Calculated properties

Calculations on CaFeMnP₂ (I-4m2, no. 119) (+2% biaxial strain in the (001) plane) with PBEsol yield a density of states within about 0.2 eV of the Fermi level of 0.799 states/eV per atom, an energy relative to the unstrained cell of 9.975 meV/atom and a mean in-plane stress, positive in tension of 5.684 GPa.
With LDA, we obtain for NiAuCuAl (F-43m) a density of states within about 0.2 eV of the Fermi level of 0.433 states/eV per atom and a mean Fermi velocity of 7.951 10⁵ m/s.
With rSCAN, we obtain for AgNiPt₂ (P4/mmm, no. 123) (on the lattice of NiAgCu2) a density of states within about 0.2 eV of the Fermi level of 0.703 states/eV per atom, a spin polarisation near the Fermi level of -27.85 % and a largest spin moment on one atom of 0.762 μB.
Calculations on Mo3CoPt2Si3 (P3m1) with PBE yield a density of states within about 0.2 eV of the Fermi level of 0.433 states/eV per atom.
Calculations on Rh₂Th (P6₃/mmc, no. 194) (at 6 GPa) with r2SCAN+SOC yield a density of states within about 0.2 eV of the Fermi level of 0.238 states/eV per atom.
With LDA, we obtain for fcc Pd a density of states within about 0.2 eV of the Fermi level of 2.047 states/eV per atom and a mean Fermi velocity of 3.097 10⁵ m/s.
With r2SCAN+rVV10, we obtain for CoPdSn₄ (P4/mmm, no. 123) (on the lattice of CoNiSn4) a density of states within about 0.2 eV of the Fermi level of 0.295 states/eV per atom.
Calculations on Co₆TaW (P4/mmm, no. 123) (-1.2% uniaxial strain along [110]) with PBE yield a density of states within about 0.2 eV of the Fermi level of 0.910 states/eV per atom, a spin polarisation near the Fermi level of 10.13 %, a largest spin moment on one atom of 0.213 μB, an energy relative to the unstrained cell of 2.208 meV/atom and a uniaxial stress, positive in tension of -4.883 GPa.
With r2SCAN, we obtain for Au₂GeInLa₂ (P3m1, no. 156) a density of states within about 0.2 eV of the Fermi level of 0.544 states/eV per atom.
With LDA, we obtain for ordered InGa₀.₅Al₀.₅Se₃ (R3, no. 146) (remark: doubtful) a density of states within about 0.2 eV of the Fermi level of 0.016 states/eV per atom.
With r2SCAN+rVV10, we obtain for Ag₂Au₅ (R-3m, no. 166) a density of states within about 0.2 eV of the Fermi level of 0.271 states/eV per atom.
With PBE, we obtain for Ti3CoPd2Ge3 (Amm2) (+1% uniaxial strain along [001]) a density of states within about 0.2 eV of the Fermi level of 0.775 states/eV per atom, an energy relative to the unstrained cell of 0.573 meV/atom and a uniaxial stress, positive in tension of 1.367 GPa.
Calculations on C₄NbSi₂Ti (P3m1, no. 156) with PBEsol yield a density of states within about 0.2 eV of the Fermi level of 0.314 states/eV per atom.
With SCAN, we obtain for Co₃Fe₂Ni₃ (P4mm, no. 99) a density of states within about 0.2 eV of the Fermi level of 0.641 states/eV per atom, a spin polarisation near the Fermi level of -54.67 % and a largest spin moment on one atom of 3.049 μB.
With PBE, we obtain for GeSi3C3Sn (P3m1) (+1.5% biaxial strain in the (10-10) plane) a density of states within about 0.2 eV of the Fermi level of 0.154 states/eV per atom.
With PW91, we obtain for B1 AsGa a density of states within about 0.2 eV of the Fermi level of 0.547 states/eV per atom and a mean Fermi velocity of 9.555 10⁵ m/s.
Calculations on B2 CoFe (at 4.5 GPa) with LDA yield a density of states within about 0.2 eV of the Fermi level of 0.941 states/eV per atom, a mean Fermi velocity of 3.105 10⁵ m/s, a spin polarisation near the Fermi level of -65.30 % and a largest spin moment on one atom of 2.508 μB. Experimentally, CoFe (Pm-3m) at ambient pressure has an ordered moment of 2.8 μB (for Fe, ordered alloy, approximate, neutron diffraction and magnetization).
Calculations on Fe₂MnPt (P3m1, no. 156) (on the lattice of MnFe2Co) with PBEsol (remark: doubtful) yield a density of states within about 0.2 eV of the Fermi level of 0.983 states/eV per atom and a mean Fermi velocity of 3.519 10⁵ m/s.
With PBE, we obtain for Ti2HfTa2Si5 (R3m) a density of states within about 0.2 eV of the Fermi level of 0.563 states/eV per atom.
Calculations on AlLa₃ (P6₃/mmc, no. 194) (on the lattice of Ce3Al) with PBE yield a density of states within about 0.2 eV of the Fermi level of 1.120 states/eV per atom.
With LDA, we obtain for NbSnS2Se2 (P2/m) (-0.8% biaxial strain in the (100) plane) a density of states within about 0.2 eV of the Fermi level of 0.468 states/eV per atom and a mean in-plane stress, positive in tension of -0.905 GPa.
With r2SCAN+rVV10, we obtain for PbSiTi₂ (P-6m2, no. 187) (-0.5% biaxial strain in the (0001) plane) a density of states within about 0.2 eV of the Fermi level of 0.566 states/eV per atom.
Calculations on B₂CoFe (P2₁/m, no. 11) (+3% uniaxial strain along [100], other dimensions held) with PBE yield a density of states within about 0.2 eV of the Fermi level of 0.645 states/eV per atom, a spin polarisation near the Fermi level of -66.07 %, a largest spin moment on one atom of 1.173 μB, an energy relative to the unstrained cell of 9.367 meV/atom and a uniaxial stress, positive in tension of 12.24 GPa.
Calculations on NbSi₆Ta₂ (C222, no. 21) (+1% biaxial strain in the (001) plane) with PBEsol (remark: doubtful: the average over energy may be far from the value at the Fermi level itself, and can even change the other way) yield a density of states within about 0.2 eV of the Fermi level of 0.362 states/eV per atom.
With PBE, we obtain for AgMo₇ (C2/m, no. 12) a density of states within about 0.2 eV of the Fermi level of 0.678 states/eV per atom.
Calculations on ReSSe₃Sn (P3m1, no. 156) with r2SCAN yield a density of states within about 0.2 eV of the Fermi level of 0.464 states/eV per atom.
With PBE, we obtain for AlLi (P-6m2, no. 187) a density of states within about 0.2 eV of the Fermi level of 0.273 states/eV per atom and a mean Fermi velocity of 9.582 10⁵ m/s.
Calculations on ZnSnCu2O4 (I4mm) with rev-vdW-DF2 yield a density of states within about 0.2 eV of the Fermi level of 0.303 states/eV per atom.
With revPBE, we obtain for IrPtSi₂ (P2₁/m, no. 11) (+2% biaxial strain in the (010) plane) a density of states within about 0.2 eV of the Fermi level of 0.195 states/eV per atom.
Calculations on InAlPSb (P3m1) (+2% biaxial strain in the (10-10) plane) with r2SCAN yield a density of states within about 0.2 eV of the Fermi level of 0.050 states/eV per atom.
Calculations on LiCu2 (P-3m1) with WC yield a density of states within about 0.2 eV of the Fermi level of 0.289 states/eV per atom and a mean Fermi velocity of 9.394 10⁵ m/s.
With r2SCAN+rVV10, we obtain for CrMoN₄W₂ (P-3m1, no. 164) (remark: doubtful: the average over energy may be far from the value at the Fermi level itself, and can even change the other way) a density of states within about 0.2 eV of the Fermi level of 0.436 states/eV per atom.